First-principles data

delta3-MoN, -2% uniaxial deformation along [0001] | GGA-PBEsol (remark: doubtful: the average over energy may be far from the value at the Fermi level itself, and can even change the other way) | density of states within about 0.4 eV of the Fermi level 0.383 states/eV per atom
ZrN (P-6m2, no. 187) | GGA-PBEsol | density of states within about 0.4 eV of the Fermi level 0.596 states/eV per atom | energy relative to the NiAs type structure 29.02 meV/atom
Ba2PbNb3O9 (P4/mmm), at 5 GPa | GGA-PBEsol (remark: doubtful) | density of states within about 0.4 eV of the Fermi level 0.252 states/eV per atom
In2Ag9Au (Cmmm, no. 65), +0.8% uniaxial deformation along [100] | GGA-PBEsol | density of states within about 0.4 eV of the Fermi level 0.292 states/eV per atom | uniaxial stress, positive in tension 0.914 GPa
NbVO4 (P-42_1m, no. 113), spin polarisation off | rSCAN | density of states within about 0.4 eV of the Fermi level 0.703 states/eV per atom
Ta2W3MoC6 (Cm) | GGA-PBE | density of states within about 0.4 eV of the Fermi level 0.425 states/eV per atom
Pd4Cu5Sn3 (P3m1) | GGA-PBE | density of states within about 0.4 eV of the Fermi level 0.357 states/eV per atom
Mn2CuAuSb2 (Cm, no. 8) | GGA-PBE | density of states within about 0.4 eV of the Fermi level 0.352 states/eV per atom | largest spin moment on one atom 4.061 μB
Ta3CN2 (Amm2, no. 38), +0.75% uniaxial deformation along [010] | GGA-PBE | density of states within about 0.4 eV of the Fermi level 0.227 states/eV per atom | energy relative to the unstrained cell 0.820 meV/atom | uniaxial stress, positive in tension 3.023 GPa
MoW3Ge3Si5 (P4mm, no. 99), +2.4% (001) biaxial strain | GGA-PBEsol | density of states within about 0.4 eV of the Fermi level 0.157 states/eV per atom | energy relative to the unstrained cell 22.24 meV/atom | mean in-plane stress, positive in tension 10.41 GPa
Al8Cu3Ru (C222, no. 21), +1% (010) biaxial strain | GGA-PBE | density of states within about 0.4 eV of the Fermi level 0.403 states/eV per atom
simple cubic Si, Pm-3m starting model | LAK | density of states within about 0.4 eV of the Fermi level 0.408 states/eV per atom
TiTaW2Co12 (Amm2) | GGA-PBEsol | density of states within about 0.4 eV of the Fermi level 0.971 states/eV per atom
WInN2 (P6_3/mmc, no. 194) | r²SCAN (remark: doubtful) | density of states within about 0.4 eV of the Fermi level 0.395 states/eV per atom
Fe4LaP12 (Im-3, no. 204), +0.75% (001) biaxial strain | r²SCAN+rVV10 (remark: doubtful) | density of states within about 0.4 eV of the Fermi level 0.291 states/eV per atom
Sn3TiSe8 (P2/m, no. 10), +2.25% biaxial strain parallel to (100), zero out-of-plane strain | vdW-DF2 (remark: doubtful: it relaxed to a cell whose proportions differ from the given one's by over 8%) | density of states within about 0.4 eV of the Fermi level 0.686 states/eV per atom | energy relative to the unstrained cell 7.872 meV/atom | mean in-plane stress, positive in tension 1.844 GPa
NbHf3O8 (Amm2, no. 38) | revTPSS (remark: doubtful) | density of states within about 0.4 eV of the Fermi level 0.303 states/eV per atom
Ni6TaGe3Si3 (P-6m2, no. 187) | GGA-PBEsol (remark: doubtful: the average over energy may be far from the value at the Fermi level itself, and can even change the other way) | density of states within about 0.4 eV of the Fermi level 0.530 states/eV per atom
Ni2Hf3Si3 (Cmcm, no. 63) | r²SCAN | density of states within about 0.4 eV of the Fermi level 0.445 states/eV per atom
Mo2ZrHfO8 (C222, no. 21) | GGA-PBEsol | density of states within about 0.4 eV of the Fermi level 0.365 states/eV per atom | spin polarisation near the Fermi level 71.00 %
SnHfS4 (C2/m, no. 12) | PBE+D3(BJ) | density of states within about 0.4 eV of the Fermi level 0.096 states/eV per atom
Na2PO8Br (P3), on the lattice of Na2PO8Cl | LDA (remark: doubtful) | density of states within about 0.4 eV of the Fermi level 0.722 states/eV per atom
Ni5Co4Fe3 (Pmm2, no. 25), shear strain of +5.4% between the [001] and [010] directions | r²SCAN | density of states within about 0.4 eV of the Fermi level 0.667 states/eV per atom | spin polarisation near the Fermi level -57.71 % | largest spin moment on one atom 3.022 μB
W2NbTaS4Se4 (P-6m2, no. 187), +0.8% (0001) biaxial strain | WC | density of states within about 0.4 eV of the Fermi level 0.398 states/eV per atom
NbTaN2 (C2, no. 5) | r²SCAN+rVV10 | density of states within about 0.4 eV of the Fermi level 0.115 states/eV per atom
FeCl2 (C2/m, no. 12) | PBE+D2 (remark: not the ground state; doubtful) | density of states within about 0.4 eV of the Fermi level 0.900 states/eV per atom
IrNi5Cu2Al8 (Cmmm) | GGA-PBE | density of states within about 0.4 eV of the Fermi level 0.360 states/eV per atom
Co6NbHfTa2Ge2 (P3m1, no. 156) | r²SCAN | density of states within about 0.4 eV of the Fermi level 1.008 states/eV per atom
RuCoSi4 (I4_1/amd, no. 141) | GGA-PBE | density of states within about 0.4 eV of the Fermi level 0.494 states/eV per atom
B2NP (P3m1, no. 156) | PBE+D3 | density of states within about 0.4 eV of the Fermi level 0.221 states/eV per atom
Co8WTaTi2 (R3m, no. 160), +1% (0001) biaxial strain | GGA-PBE | density of states within about 0.4 eV of the Fermi level 1.547 states/eV per atom | spin polarisation near the Fermi level -11.61 % | largest spin moment on one atom 0.605 μB | energy relative to the unstrained cell 3.071 meV/atom | mean in-plane stress, positive in tension 4.222 GPa
In4Ga2As3Sb3 (Amm2), at 1.5 GPa | r²SCAN+D3(BJ) | density of states within about 0.4 eV of the Fermi level 0.269 states/eV per atom